First-principles data

Q: What does DFT-r2SCAN give for orthorhombic W6TiTa in No. 65?
A: The volume is 16.0 Å³/atom.

Q: What does DFT-r2SCAN give for orthorhombic Mg2BaO3 in No. 71 (+0.8% biaxial strain parallel to (100))?
A: The longest distance from Ba to its first shell of neighbours is 2.904 Å and the strain normal to the (100) plane is -0.772 %.

Task: estimate the DFT-PBEsol result for orthorhombic Pt2CdBaO6 in No. 38.
Answer: volume 12.4 Å³/atom

Q: What does DFT-HSE06 give for rhombohedral InMo2C in No. 160?
A: The density of states within about 0.2 eV of the Fermi level is 0.393 states/eV per atom and the mean Fermi velocity is 5.936 10⁵ m/s.

Q: What does DFT-r2SCAN give for orthorhombic AlGaZn2La in No. 44?
A: The electron-phonon coupling constant λ is 0.339 and the electrons' mean free path at 300 K is 11.00 nm.

Task: estimate the BEEF-vdW result for rhombohedral ordered Hg0.25Zn0.75S0.75Se0.25 in No. 160.
Answer: bulk modulus 57 GPa

Q: What does DFT (LDA) give for rhombohedral MoCr3Ti2 in No. 166?
A: The volume is 13.5 Å³/atom.

Q: What does DFT-HSE06 give for tetragonal GaAgMg2Te4 in No. 121 (uniaxially strained by +3% along [001])?
A: The volume is 32.6 Å³/atom.

Task: estimate the r2SCAN+SOC result for hexagonal ScLu3B8 in No. 191 (+1% biaxial strain parallel to (11-20)).
Answer: density of states within about 0.4 eV of the Fermi level 0.267 states/eV per atom, energy relative to the unstrained cell 3.183 meV/atom and mean in-plane stress, positive in tension 4.580 GPa

Task: estimate the r2SCAN+SOC result for CsFeF6 in R-3m (on the lattice of CsOsF6).
Answer: magnetic moment 0.37 μB/atom

Q: What does DFT-r2SCAN give for monoclinic V5NbN3 in No. 8?
A: The formation energy is -1.05 eV/atom.

Q: What does DFT-r2SCAN give for tetragonal ordered Cd0.5Zn0.5S0.5Se0.5 in No. 115?
A: The volume is 23.9 Å³/atom.

Q: What does PET-MAD-S 1.6 (machine-learned potential) give for SrLaAg2Sb2 in P-3m1 (remark: without LO-TO splitting)?
A: The highest zone-center phonon is 156 cm-1.

Q: What does r2SCAN+rVV10 give for V3Se2 in I4/mmm?
A: The volume is 16.5 Å³/atom.

Q: What does DFT-PBEsol give for monoclinic ordered SnSe0.25S0.75 in No. 8?
A: The highest zone-centre vibration of the computed cell is 280.8 cm⁻¹ and the energy of mixing from SnS and SnSe in the I4/m structure is 3.219 meV/atom.

Q: What does HSE06+D3(BJ) give for rhombohedral tantalum(IV) selenide in No. 166 (shear strain of +2.25% between the [1-100] and [11-20] directions)?
A: The lowest optical phonon at the zone centre (negative if imaginary) is 157.9 cm⁻¹.

Q: What does DFT (LDA) give for tetragonal ordered SrHf0.5Zr0.5O3 in No. 87 (remark: doubtful: it includes the strain energy of another functional's geometry)?
A: The energy of mixing from SrHfO3 and SrZrO3 in the I4/mcm structure is 0.118 meV/atom.

Task: estimate the DFT (LDA) result for monoclinic Ta2YLaO8 in No. 5.
Answer: electron effective mass 1.21 m_e

Q: What does r2SCAN+SOC give for hexagonal GaPdHf in No. 187 (remark: doubtful)?
A: The mean Fermi velocity is 4.425 10⁵ m/s.

Q: What does SevenNet-0 (machine-learned potential) give for trigonal InKO2 in No. 164?
A: The volume is 15.2 Å³/atom.

Task: estimate the DFT-PBEsol result for C11b PdZr2 (shear strain of +1.5% between the [110] and [001] directions).
Answer: density of states within about 0.2 eV of the Fermi level 0.672 states/eV per atom, mean Fermi velocity 4.269 10⁵ m/s, energy relative to the unstrained cell 0.925 meV/atom and shear stress 1.012 GPa

Task: estimate the DFT-PBEsol result for tetragonal PbCs2Cl3I in No. 107.
Answer: volume 40.7 Å³/atom

Task: estimate the DFT-PBEsol result for rhombohedral ZnCuPdSr in No. 160.
Answer: formation energy -0.36 eV/atom

Q: What does DFT (LDA) give for NaMoTl2F6 in Fm-3m (+2% biaxial strain in the (111) plane, other dimensions held)?
A: The magnetic moment is 0.30 μB/atom.